Simulation summary

Compound, Case, Method, Result
neutral Pd atom interacting with a neutral Re atom in vacuum, "lowest state found, a positive value means Re is the positive end of the dipole", scalar-relativistic r²SCAN, dipole moment μ at an interatomic distance of 0.4 Å -1.46 D; dipole moment μ at an interatomic distance of 0.45 Å 0.78 D; dipole moment μ at an interatomic distance of 0.5 Å 0.76 D; dipole moment μ at an interatomic distance of 0.6 Å 0.21 D; dipole moment μ at an interatomic distance of 0.7 Å -0.51 D; dipole moment μ at an interatomic distance of 0.8 Å 1.69 D
gaseous MoCl4, -, ωB97X-D3(BJ), magnitude of the dipole moment 0.01 D